S⁻ formation via the gas-phase ion-pair process TaS + e → S⁻ + Ta⁺ + e / PBE0-D3(BJ)//ωB97X-D3(BJ) (remark: not checked against measurements; a ground state's spin is unsure; an atom's spin-orbit lowering may be too small) / thermochemical threshold at 0 K: 10.76 eV
gas-phase dissociative ionization e⁻ + SiF4(py) → SiF4 + pyridine⁺ + 2 e⁻, py: pyridine / PBE0-D3(BJ)//ωB97X-D3(BJ) (remark: not checked against measurements) / thermochemical threshold at 0 K: 9.34 eV
the gas-phase dissociative electron attachment e⁻ + HfF3Cl → HfF3⁻ + Cl / B2GP-PLYP-D3(BJ)//ωB97X-D3(BJ) (remark: not checked against measurements) / thermochemical threshold at 0 K: 4.07 eV
gas-phase dissociative electron attachment e⁻ + SnMeCl2 → SnMeCl + Cl⁻ / B2GP-PLYP-D3(BJ)//ωB97X-D3(BJ) (remark: not checked against measurements) / thermochemical threshold at 0 K: -1.07 eV
the gas-phase dissociative electron attachment e⁻ + BMe2(OMe) → BMe(OMe) + CH3⁻ / ωB97M-V//ωB97X-D3(BJ) (remark: not checked against measurements) / thermochemical threshold at 0 K: 4.39 eV
gas-phase dissociative ionization e⁻ + Ru(CO)4(NCMe) → Ru(CO)4⁺ + MeCN + 2 e⁻, NCMe: acetonitrile / PBE0-D3(BJ)//ωB97X-D3(BJ) (remark: not checked against measurements) / thermochemical threshold at 0 K: 8.36 eV
the gas-phase ion-pair formation e⁻ + PHF2 → PF2⁺ + H⁻ + e⁻ / r2SCAN-D4//ωB97X-D3(BJ) (remark: not checked against measurements) / thermochemical threshold at 0 K: 11.35 eV
gas-phase dissociative electron attachment e⁻ + AlH(tBu) → Al(tBu) + H⁻ / B2GP-PLYP-D3(BJ)//ωB97X-D3(BJ) (remark: not checked against measurements) / thermochemical threshold at 0 K: 1.45 eV
the gas-phase dissociative ionization e⁻ + 2-C5F8 → CF3CCCF2⁺ + CF3 + 2 e⁻, parent molecule: octafluoro-2-pentyne / PBE0-D3(BJ)//ωB97X-D3(BJ) / thermochemical threshold at 0 K: 11.95 eV
gas-phase dissociative electron attachment e⁻ + TeH(OSiMe3) → TeH⁻ + OSiMe3 / r2SCAN-D4//ωB97X-D3(BJ) (remark: not checked against measurements) / thermochemical threshold at 0 K: 0.46 eV
F-loss channel forming MoFCl⁻ in DEA to gaseous MoF2Cl / r2SCAN-D4//ωB97X-D3(BJ) (remark: not checked against measurements) / thermochemical threshold at 0 K: 3.52 eV
electron-impact polar dissociation of V(SH) gas to SH⁻ + V⁺ / r2SCAN-D4//ωB97X-D3(BJ) (remark: not checked against measurements) / thermochemical threshold at 0 K: 7.99 eV
the gas-phase ion-pair formation e⁻ + TaCl4(OH) → TaCl4⁺ + OH⁻ + e⁻ / PBE0-D3(BJ)//ωB97X-D3(BJ) (remark: not checked against measurements) / thermochemical threshold at 0 K: 9.82 eV
the gas-phase dissociative electron attachment e⁻ + BaH → Ba + H⁻ / ωB97M-V//ωB97X-D3(BJ) (remark: not checked against measurements) / thermochemical threshold at 0 K: 1.22 eV
HfCl2 + Br⁻ channel of DEA to gaseous HfCl2Br / ωB97M-V//ωB97X-D3(BJ) (remark: not checked against measurements) / thermochemical threshold at 0 K: 1.04 eV
dissociative (e,2e) reaction of gas-phase InH(OH2) leading to neutral In(OH2) and the H⁺ ion / CCSD(T)//ωB97X-D3(BJ) (remark: not checked against measurements) / thermochemical threshold at 0 K: 16.20 eV
gas-phase dissociative ionization e⁻ + Mo(SiMe3)F5 → MoF5⁺ + SiMe3 + 2 e⁻ / PBE0-D3(BJ)//ωB97X-D3(BJ) (remark: not checked against measurements; the neutral has a lower form) / thermochemical threshold at 0 K: 11.47 eV
gas-phase dissociative ionization e⁻ + AlH2(hmds) → AlH2⁺ + hmds + 2 e⁻, hmds: bis(trimethylsilyl)amido / B2GP-PLYP-D3(BJ)//ωB97X-D3(BJ) (remark: not checked against measurements) / thermochemical threshold at 0 K: 11.91 eV
gas-phase dissociative ionization e⁻ + GaMe(NCO) → GaMe⁺ + NCO + 2 e⁻ / ωB97M-V//ωB97X-D3(BJ) (remark: not checked against measurements) / thermochemical threshold at 0 K: 10.62 eV
gas-phase dissociative electron attachment e⁻ + Mo(NtBu)2H → Mo(NtBu)2⁻ + H / ωB97M-V//ωB97X-D3(BJ) (remark: not checked against measurements) / thermochemical threshold at 0 K: 1.74 eV
the gas-phase dissociative ionization e⁻ + SnO → Sn⁺ + O + 2 e⁻ / r2SCAN-D4//ωB97X-D3(BJ) (remark: not checked against measurements) / thermochemical threshold at 0 K: 12.69 eV
gas-phase ion-pair formation e⁻ + W(CO)5(NCMe) → W(CO)5⁻ + MeCN⁺ + e⁻, NCMe: acetonitrile / B2GP-PLYP-D3(BJ)//ωB97X-D3(BJ) (remark: not checked against measurements) / thermochemical threshold at 0 K: 11.55 eV
gas-phase ionizing electron–AlCl2(NC4H8) collision yielding AlCl2 + NC4H8⁺ + 2e (fragment ion rearranged), ligand: pyrrolidino / CCSD(T)//ωB97X-D3(BJ) (remark: not checked against measurements) / thermochemical threshold at 0 K: 9.27 eV
the gas-phase dissociative electron attachment e⁻ + Ru(CO)3(py) → Ru(CO)3⁻ + pyridine, py: pyridine / B2GP-PLYP-D3(BJ)//ωB97X-D3(BJ) (remark: not checked against measurements) / thermochemical threshold at 0 K: -0.16 eV